Calculated properties

ordered Hf0.2Ti0.8N (001) surface [Immm], t_film = 22.7 Å | r²SCAN+rVV10 | workfunction: 3.00 eV